First-principles data

| Crystal | Space group | System | Functional | Remark | Result |
|---|---|---|---|---|---|
| the aqueous cleavage of the Si-O bond of SiF3-OSiH3 (a cluster model of SiO2) by F⁻ | - | 3 further explicit waters, etchant at 1 mol/L, associative path | ωB97M-V/C-PCM//B3LYP-D4 | this method missed its lab check; no saddle was found, so a constrained structure stands in for it; in ωB97M-V/SMD it lies below a neighboring minimum, so is no barrier from that side | Gibbs energy of the first transition state relative to the separated reactants (Si-F forms, 25 °C) 32.9 kJ/mol |
| amorphous indium zinc oxide with an atomic In:Zn ratio of 1:2 | - | Zn atom (bonded to 3 O; to 4 O without the defect; 3.59 Å from the defect) at interstitial H (charge -1; as a hydroxyl; nearest metals Zn at 2.5 Å, Zn at 2.5 Å, Zn at 2.7 Å, In at 2.9 Å and Zn at 3.1 Å) | HSE06 on r2SCAN geometries | such values missed their lab check; a learned potential made the glass; it may ionize in a larger cell; metals trap two of the electrons, and in HSE06 such forms are almost never as stable as charge +1; includes a lasting rearrangement of the glass | quadrupole coupling C_Q of ⁶⁷Zn 23.8 MHz |
| 4H-carborundum | - | magnesium at an interstitial site, 4H polytype, charge +2, no free-carrier scattering, averaged over directions | PBEsol (partly with r2SCAN force constants) + T-matrix and Boltzmann transport | the same calculation in r2SCAN missed its lab check on dopants that give free carriers; the defect's scattering is probably a little low; from a small supercell, whose images affect the defect strongly | lattice thermal conductivity at 300 K (1e17 defects/cm³) 425 W/(m K); lattice thermal conductivity at 300 K (1e18 defects/cm³) 420 W/(m K); lattice thermal conductivity at 300 K (1e19 defects/cm³) 385 W/(m K); lattice thermal conductivity at 300 K (1e20 defects/cm³) 264 W/(m K); lattice thermal conductivity at 300 K (1e21 defects/cm³) 125 W/(m K) |
| gas-phase ion-pair formation e⁻ + dmp → (CH3)2NCH2CHCH2⁺ + H⁻ + e⁻ | - | parent molecule: 3-dimethylaminopropyl radical | PBE0-D3(BJ)//ωB97X-D3(BJ) | not checked against measurements | thermochemical threshold energy at 0 K 8.40 eV |
| rutile phase of TiO2 | - | (110) film clamped to the lattice of RuO2, space group Cmm2, the ideal rutile cell's axes a ≤ b, single domain at 0 K and fixed strain | PBEsol | the same calculation in r2SCAN+rVV10 missed its lab check; the cell is polar, so this may be a frozen ferroelectric's response; undoped rutile TiO2 comes out much too soft | permittivity between fields of ±1 MV/cm (normal to the film) 147; polarization induced by 1 MV/cm (normal to the film) 12.91 μC/cm²; energy density stored at 1 MV/cm (normal to the film) 6.46 J/cm³ |
| elementary step MoN(PF3)2* → Mo(PF3)2* + N* over Mo/N-terminated β-Mo2N(001) | - | - | harmonic transition-state theory on rev-vdW-DF2 | this method missed its lab check on barriers | log10 of the forward rate constant in s⁻¹ (200 °C) 7.7; log10 of the forward rate constant in s⁻¹ (300 °C) 8.6; log10 of the forward rate constant in s⁻¹ (400 °C) 9.2; log10 of the backward rate constant in s⁻¹ (300 °C, per site at unit coverages) 5.6 |
| CrB-type YSi | Cmcm | (010) top surface, current along [001], single crystal with fully diffuse surfaces | r2SCAN + a Boltzmann size-effect model | not checked against measurements; its bulk resistivity comes from a calculation that missed its lab check | thin-film resistivity at 295 K (5 nm thick) 17.2 μΩ cm; thin-film resistivity at 295 K (10 nm thick) 14.5 μΩ cm; thin-film resistivity at 295 K (20 nm thick) 13.0 μΩ cm |
| pristine amorphous HfO2 surface | - | etch step Br2(g) → Br (on 1 Hf) + Br (on 2 Hf and 1 O) (Br2 breaking its Br-Br bond), 1.19 nm² cell | rev-vdW-DF2//r2SCAN+rVV10 | not checked against measurements; one patch of a glass that a learned potential made | reaction energy (from the separated reactants to the product) -0.84 eV |
| the gas-phase dissociation HfCl3(NiPr2)⁻ → HfCl2(NiPr2) + Cl⁻ | - | - | ωB97M-V//ωB97X-D3(BJ) | not checked against measurements | dissociation energy at 0 K 2.44 eV |
| amorphous phase of In-Ga-Zn-O with 4:1:1 cation stoichiometry | - | O atom (bonded to 2 In and 1 Ga; 1.66 Å from the defect) at interstitial H (charge +1; as a hydroxyl; nearest metals In at 2.7 Å, In at 2.8 Å, In at 2.9 Å, In at 3.0 Å and In at 3.1 Å) | r²SCAN | such values missed their lab check; a learned potential made the glass; includes a lasting rearrangement of the glass | quadrupole coupling C_Q of ¹⁷O 2.88 MHz; field-gradient asymmetry η 0.44 |
| Ge–O bond-breaking reaction in aqueous HF2⁻ etching of SiGe oxide, modeled by the Ge(OH)3-OSiH3 cluster | - | 3 further explicit waters, etchant at 1 mol/L, associative path | B3LYP-D4/C-PCM | this method missed its lab check | Gibbs energy rise at 25 °C (between the two points that set ωB97M-V's barrier) 36.5 kJ/mol |
| free-standing (101)-cut membrane of rutile-structured SnO2 (P42/mnm) comprising 6 cationic layers | - | with 1 × (O replaced by 2 F) on each face per 27 Å² cell | r2SCAN+rVV10 | not checked against measurements | mean bond length of O bound to 3 cations (at the surface) 2.08 Å; mean Bader charge of O bound to 3 cations (at the surface) -1.28 e |
| gas-phase dissociative ionization e⁻ + (SiMe2OMe)2O → CH3Si(O)(CH3)OCH3⁺ (rearranged) + SiMe2(OMe) + 2 e⁻ | - | parent molecule: 1,3-dimethoxytetramethyldisiloxane | PBE0-D3(BJ)//ωB97X-D3(BJ) | not checked against measurements | thermochemical threshold energy at 0 K 11.85 eV |
| amorphous SiO2 with 4.1 OH/nm² | - | Si3H8 adsorbed, 1.45 nm² cell | r2SCAN+rVV10 | one patch of a glass that a learned potential made; the slab has a lower form | change in the cell's dipole moment on adsorption (positive if its positive end points outward) -0.11 e Å; zero-point correction to the adsorption energy 0.05 eV; harmonic entropy of adsorption (250 °C, 1 bar) -172 J/(mol K) |
| amorphous InGaZnO4 quenched at 270 K/ps | - | Zn atom (bonded to 3 O; to 4 O without the defect; 2.37 Å from the defect) at an O vacancy (charge +2; the missing O was bonded to 1 Ga and 2 Zn; nearest metals Zn at 2.2 Å, Zn at 2.4 Å, Ga at 2.5 Å, Ga at 2.7 Å and Ga at 2.7 Å) | r²SCAN | not checked against measurements; a learned potential made the glass; includes a lasting rearrangement of the glass; without the cell's charged background, about 0.2 eV higher per unit of positive charge; with the core hole its sign may differ | initial-state Zn 1s binding-energy shift (relative to its element's mean in the defect-free film) 0.63 eV; initial-state Zn 1s binding-energy shift (relative to the same atom without the defect) 0.72 eV |
| isolated slab with 6 metal-atom layers built from bulk ferroelectric Pca21 Hf0.5Zr0.5O2 in the (100) orientation | - | polar axis c, Hf and Zr in alternate planes, with 1 HF taken up on each face per 26 Å² cell | r2SCAN+rVV10 | not checked against measurements | effective coordination number in cation layer 1 (counted from the polarization's positive face) 6.2; effective coordination number in cation layer 2 (counted from the polarization's positive face) 6.6; effective coordination number in cation layer 3 (counted from the polarization's positive face) 6.7; effective coordination number in cation layer 4 (counted from the polarization's positive face) 6.7; effective coordination number in cation layer 5 (counted from the polarization's positive face) 6.6; effective coordination number in cation layer 6 (counted from the polarization's positive face) 6.1 |
| amorphous indium zinc oxide with an atomic In:Zn ratio of 1:5 | - | O atom (bonded to 1 In and 3 Zn; 3.78 Å from the defect) at an O vacancy holding two H (charge +2; as one H on metal and a hydroxyl; the missing O was bonded to 1 In and 3 Zn; nearest metals Zn at 1.9 Å, Zn at 2.2 Å, In at 2.3 Å, Zn at 2.8 Å and Zn at 3.1 Å) | HSE06 on r2SCAN geometries | such values missed their lab check; a learned potential made the glass | quadrupole coupling C_Q of ¹⁷O -2.80 MHz |
| trivalent Si center back-bonded to two Si atoms and one O atom near the interface of Si(001)/SiO2/HfO2 | - | 0.5 Å into the Si from interface 4, the lower (001) face of Si against SiO2, total charge 0, reaction: Si-H + H′2 → Si-H′ + HH′ | r²SCAN | one path at one site in one model; the reactants have a lower arrangement; the same calculation in HSE06 missed its lab check | forward barrier 1.61 eV; reaction energy (final less initial state) -0.69 eV |
| H-loss channel forming RuH(PF3)4⁻ in DEA to gaseous RuH2(PF3)4 | - | - | r2SCAN-D4//ωB97X-D3(BJ) | not checked against measurements | thermochemical threshold energy at 0 K -0.24 eV |
| YAl3N4 | No. 8 | ruthenium atom occupying an yttrium lattice site, an ordered alloy | r²SCAN | - | distance from the Ru atom to its nearest neighbour, N (charge +1) 1.94 Å; displacement of the Ru atom from the lattice site (charge +1) 0.15 Å; distance from the Ru atom to its nearest neighbour, N (charge 0) 2.02 Å; displacement of the Ru atom from the lattice site (charge 0) 0.11 Å |
| bare Rh(111) | - | O atom (bonded to Ru) of intact adsorbed RuO4, coverage 1.01 per nm² | RPBE ΔSCF on r2SCAN+rVV10 geometries | its lab check passed, but had no case like this; partly dissociated, with a bond stretched by over 18%; at best metastable, as a reacted form is lower | core-level O 1s binding energy (from the Fermi level, calibrated to one measured line) 529.56 eV |
| amorphous phase of In-Ga-Zn-O with 1:3:6 cation stoichiometry | - | O atom (bonded to 1 Ga and 3 Zn at 1.89 to 2.13 Å), defect-free, quenched sample 2 | LAK on r2SCAN geometries | such values missed their lab check; a learned potential made the glass | quadrupole coupling C_Q of ¹⁷O 2.13 MHz |
| a rearranged form of amorphous Si3N4 with NH2 and NH, after adsorbing 5.2 HF per nm² | - | 1.16 nm² cell | RPBE//r2SCAN+rVV10 | a rebuilt layer, which a real surface needn't reach; one patch of a glass that a learned potential made | shift of the vacuum level from the unmodified surface (against the potential deep in the slab) 0.25 eV |
| moly disilicide | No. 139 | randomly placed interstitial H atoms, 12.2 per 100 lattice sites | LDA on PBEsol geometries | - | density of states at the Fermi level 0.24 states/(eV atom) |
| clean molybdenum (110) surface | - | reaction Mo(NtBu)2(NMe2)2 → Mo(NtBu)2(NMe2)* + NMe2* (Mo(NtBu)2(NMe2)2 = bis(tert-butylimido)bis(dimethylamido)molybdenum) at a full inhibitor layer of butanethiol (bound by BuSH → C4H9S* + ½ H2; 5.9 per nm²), less one molecule per cell,, 1.54 nm² cell, gas at 10 Pa | transition-state theory on rev-vdW-DF2//r2SCAN+rVV10 | not checked against measurements; a structure isn't fully relaxed; a surface atom is drawn up, over an unknown barrier; from a constrained structure, not a true saddle; its electronic state is in doubt; the final products' energy is unknown; with estimated vibrations | log10 of the net rate per site in s⁻¹, ignoring competing reactions (150 °C) -74.4; log10 of the net rate per site in s⁻¹, ignoring competing reactions (250 °C) -61.6; log10 of the net rate per site in s⁻¹, ignoring competing reactions (350 °C) -52.9 |
| CHOH(ads) → HCO(ads) + H(ads) on the Ir(111) surface | - | - | optB88-vdW//rev-vdW-DF2 | not checked against measurements | reaction energy (each species adsorbed separately) -0.29 eV |
| ZnCl* + * → Zn* + Cl* on Cu(111), with * a surface site | - | - | optB88-vdW//rev-vdW-DF2 | this method puts whole depositions too far uphill | reaction energy (each species adsorbed separately) 0.17 eV |
| wurtzite AlN containing 8.33 at.% boron relative to total cations | - | (0001) film at -2% biaxial strain, one quasi-random Al44B4N48 cell | LDA | not checked against measurements | longitudinal sound speed along c at open circuit 11.51 km/s |
| CaF2(111) | - | ligand transfer F* + AlCl(CH3)2 → Cl* + AlF(CH3)2, which hands Cl to a top Ca atom (originally bonded to 7 F), 1.52 nm² cell | ωB97M-V//r2SCAN+rVV10 | not checked against measurements | adsorption energy before reaction (negative if bound) -1.74 eV; reaction energy (from the separated reactants to the separated products) -0.42 eV; reaction energy (from the separated reactants to the adsorbed products, before desorption) -2.20 eV; desorption energy of the gaseous product 1.79 eV |
| the gas-phase dissociative ionization e⁻ + Cu(CO) → Cu + CO⁺ + 2 e⁻ | - | - | ωB97M-V//ωB97X-D3(BJ) | not checked against measurements | thermochemical threshold energy at 0 K 14.54 eV |
| amorphous Si2N2O | - | one He atom, at one cell's bottleneck, in a ring of 7 Si, 6 N and 1 O atoms, centred 1.91 Å from the nearest atom of the undisturbed glass, closest contact He to O 2.04 Å | r2SCAN+rVV10 | not checked against measurements; a learned potential made the glass | barrier to permeation (highest point of the easiest path through the glass, relative to the free gas) 0.93 eV; barrier to diffusion (highest point of the easiest path through the glass, relative to the lowest site) 0.85 eV; zero-point correction to the barrier to permeation 0.08 eV |
| adsorbed TiI4 on clean NiAl(110) | - | coverage 1.08 per nm², intact | r2SCAN+rVV10 | at best metastable, as a reacted form is lower in r2SCAN+rVV10 | shortest bond from adsorbate I to surface Al 2.94 Å; shortest bond from adsorbate I to surface Ni 2.74 Å; shortest bond from adsorbate Ti to surface Ni 2.26 Å; largest change in I-Ti bond length on adsorption 0.274 Å |